crystal	space group	system	theory	theoretical smallest direct gap [eV]
ordered MgSe0.125Te0.875	#42	+1.5% equibiaxial strain in (100), other strain components zero	DD-RSH-CAM	3.346